DFT results

NbRh3/Ge(110) was studied in r²SCAN, where its interface energy equals 0.16 J/m².
Within r²SCAN, NiSi2/Si(110), with Ca segregated at the interface is found to have an interface energy of 0.62 J/m².
Within r²SCAN, PdSn4/InGaP2(110) is found to have an interface energy of 0.54 J/m².
Within r²SCAN, TiNi3/4H-SiC(0001) is found to have an interface energy of 1.41 J/m².
Mg2La/4H-SiC(000-1) was studied in r²SCAN, where its interface energy equals 1.60 J/m².
MoAl5/Si(111) was studied in r²SCAN, where its interface energy equals 1.20 J/m².
Within r²SCAN, TiRu on SiGe(110) is found to have an interface energy of 0.94 J/m².
Au3In/Si(110) was studied in r²SCAN, where its interface energy equals 0.45 J/m².
Be5Au/GaP(110) was studied in r²SCAN, where its interface energy equals 1.07 J/m².
V2C/AlGaN2(0001) was studied in r²SCAN, where its interface energy equals 1.09 J/m².
Within r²SCAN, YIr on β-Ga2O3(001) is found to have an interface energy of -2.52 J/m².
V on c-BN(001) was studied in r²SCAN, where its interface energy equals 2.30 J/m².
Within r²SCAN, Zr5Si3/Si(001), with Al segregated at the interface is found to have an interface energy of 0.89 J/m².
Hf2Ni/H-terminated diamond(001) was studied in r²SCAN, where its interface energy equals 2.11 J/m².
Within r²SCAN, AgZn/c-BN(001) is found to have an interface energy of 4.63 J/m².
LaIr2 on SiGe(110) was studied in r²SCAN, where its interface energy equals -0.22 J/m².
TaCo2 on diamond(001) was studied in r²SCAN, where its interface energy equals 2.85 J/m².
PdSn4 on GaAs(001) was studied in r²SCAN, where its interface energy equals 0.66 J/m².
Ta3Sn/O-terminated diamond(110) was studied in r²SCAN, where its interface energy equals -3.35 J/m².
ZrRh3/c-BN(001) was studied in r²SCAN, where its interface energy equals 3.73 J/m².
Within r²SCAN, PdCoO2 on CdTe(001) is found to have an interface energy of -1.12 J/m².
Within r²SCAN, Mo2B/Ge(111) is found to have an interface energy of 1.41 J/m².
Within r²SCAN, PdSn/diamond(111) is found to have an interface energy of 4.14 J/m².
LaSi2/In2AsP(001) was studied in r²SCAN, where its interface energy equals -0.58 J/m².
Within r²SCAN, Pd5In3 on Si(001) is found to have an interface energy of 0.48 J/m².
ZrGa2 on Ge(111) was studied in r²SCAN, where its interface energy equals 0.55 J/m².
Within r²SCAN, Sm/AlSb(110) is found to have an interface energy of -1.28 J/m².
Within r²SCAN, Ca5Si3/Si(001) is found to have an interface energy of 0.27 J/m².
Sc5Si3/AlN(000-1) was studied in r²SCAN, where its interface energy equals 1.59 J/m².
TiN/Si(001) was studied in r²SCAN, where its interface energy equals 2.17 J/m².
Within r²SCAN, NbB2 on AlGaN2(10-10) is found to have an interface energy of 1.78 J/m².
Within r²SCAN, ZrOs2/β-Ga2O3(-201) is found to have an interface energy of -1.06 J/m².